DFT results

With HSEsol, we obtain for AlLa3C (Pm-3m) a density of states N(E) averaged over approximately E_F ± 0.2 eV of 0.458 states/eV per atom.